{"formula": "Ag2MgCoF6", "sg": "P21/c", "xc": "r²SCAN+U", "⟨V_Bader⟩(Ag) [Å^3]": 17.8, "⟨V_Bader⟩(Mg) [Å^3]": 4.4, "⟨V_Bader⟩(Co) [Å^3]": 8.8, "⟨V_Bader⟩(F) [Å^3]": 12.3}
{"formula": "CsLi2Cd2Cl7", "sg": "I4/mmm", "xc": "r²SCAN+rVV10", "⟨V_Bader⟩(Cs) [Å^3]": 37.1, "⟨V_Bader⟩(Li) [Å^3]": 3.8, "⟨V_Bader⟩(Cd) [Å^3]": 15.3, "⟨V_Bader⟩(Cl) [Å^3]": 29.8}
{"formula": "CsH2ICl8", "sg": "P-1", "xc": "r²SCAN+rVV10", "⟨V_Bader⟩(Cs) [Å^3]": 36.8, "⟨V_Bader⟩(H) [Å^3]": 3.9, "⟨V_Bader⟩(I) [Å^3]": 16.9, "⟨V_Bader⟩(Cl) [Å^3]": 31.2}
{"formula": "Sr2Pd3CuAl4", "sg": "P-4m2", "xc": "DFT (r2SCAN)", "⟨V_Bader⟩(Sr) [Å^3]": 18.4, "⟨V_Bader⟩(Pd) [Å^3]": 31.4, "⟨V_Bader⟩(Cu) [Å^3]": 21.8, "⟨V_Bader⟩(Al) [Å^3]": 11.5}
{"formula": "PdAgZnGa", "sg": "F-43m", "xc": "DFT (r2SCAN)", "⟨V_Bader⟩(Pd) [Å^3]": 17.9, "⟨V_Bader⟩(Ag) [Å^3]": 16.6, "⟨V_Bader⟩(Zn) [Å^3]": 12.0, "⟨V_Bader⟩(Ga) [Å^3]": 13.4}
{"formula": "C31H32BrN3O3", "sg": "P1", "xc": "r²SCAN+rVV10", "⟨V_Bader⟩(C) [Å^3]": 9.5, "⟨V_Bader⟩(H) [Å^3]": 6.7, "⟨V_Bader⟩(O) [Å^3]": 15.2, "⟨V_Bader⟩(N) [Å^3]": 12.3, "⟨V_Bader⟩(Br) [Å^3]": 37.4}
{"formula": "SnBr2", "sg": "P6_3/m", "xc": "r²SCAN+rVV10", "⟨V_Bader⟩(Sn) [Å^3]": 24.3, "⟨V_Bader⟩(Br) [Å^3]": 34.3}
{"formula": "Ti2MoIr", "sg": "Fm-3m", "xc": "DFT (r2SCAN)", "⟨V_Bader⟩(Ti) [Å^3]": 9.3, "⟨V_Bader⟩(Mo) [Å^3]": 18.1, "⟨V_Bader⟩(Ir) [Å^3]": 23.4}